When MgCdO2 (P4/mmm, no. 123) is calculated with r2SCAN+rVV10 (remark: doubtful: it includes the strain energy of another functional's geometry), the energy of mixing from MgO and CdO in the Fm-3m structure is 169.2 meV/atom.